Calculated properties

Formula, Space group, System, Theory, Result
CaMgSeS, Amm2, uniaxially strained by -1.2% along [010], r²SCANh, theoretical Eg (direct) 3.858 eV
TaVCu6Zn4, I4/mmm, at 15 GPa, AM05, density of states N(E) averaged over approximately EF ± 0.4 eV 0.459 states/eV per atom
Nb4CN3, P2/m, -, r²SCAN+SOC, V/N 11 A^3/atom
SiGeO4, Cc, +1.6% biaxial strain in the (001) plane, HSE, theoretical Eg (direct) 6.622 eV